Calculated properties

Calculations on a surface Co atom (bonded to 7 Si, and to C of the adsorbate; 0.2 Å below the adsorbate-free surface's top heavy atom; one of 2 alike) beside reacted Co2(CO)8 (split into 2 × C4CoO4 (on Co and Si)) on bare CoSi2(111), ending in a Si-Co-Si trilayer (coverage 0.91 per nm²) with r2SCAN ΔSCF on r2SCAN+rVV10 geometries (remark: its lab check passed, but had no case like this; its calibration, in a metal, may not carry over; other products may be lower) yield a Co 2p3/2 core-level binding energy (CLBE, Fermi-level reference, aligned to one measured peak) of 778.89 eV. Calculations on a Co atom (in C2CoNO3; bonded to 2 C and N, and to 2 Al of the surface) of reacted Co(CO)3(NO) (split into C2CoNO3 (on Al and Ru) and CO (on Ru)) on clean (110) surface of RuAl (adsorbate coverage of 1.00 per nm²) with PBEsol ΔSCF on r2SCAN+rVV10 geometries (remark: its lab check passed, but had no case like this; its calibration, in a metal, may not carry over; other products may be lower; less sure for a transition metal in a compound) yield a Co 2p3/2 core-level binding energy (CLBE, Fermi-level reference, aligned to one measured peak) of 778.75 eV. Calculations on a Co atom (bonded to 7 C, and to Si and Ti of the surface) of intact adsorbed CoCp(CO)2 on bare, unpassivated (001) surface of the C54 polymorph of TiSi2 (adsorbate coverage of 0.64 per nm²) with r2SCAN ΔSCF on r2SCAN+rVV10 geometries (remark: its lab check passed, but had no case like this; the thin slab distorts; the surface is metastable, as it has a lower form; its calibration, in a metal, may not carry over; at best metastable, as a reacted form is lower; a bond of the surface opens; less sure for a transition metal in a compound) yield a Co 2p3/2 core-level binding energy (CLBE, Fermi-level reference, aligned to one measured peak) of 779.43 eV. With PBEsol ΔSCF on r2SCAN+rVV10 geometries, we obtain for a surface Co atom (bonded to 9 Co, and to C and W of the adsorbate; level with the adsorbate-free surface's top heavy atom; one of 2 alike) beside reacted W(CO)6 (split into C5O5W (on Co) and CO (on Co)) on pristine cobalt (0001) substrate (adsorbate coverage of 1.19 per nm²) (remark: its lab check passed, but had no case like this; its calibration, in a metal, may not carry over; other products may be lower; about the mean of a spin-split line) a Co 2p3/2 core-level binding energy (CLBE, Fermi-level reference, aligned to one measured peak) of 778.36 eV.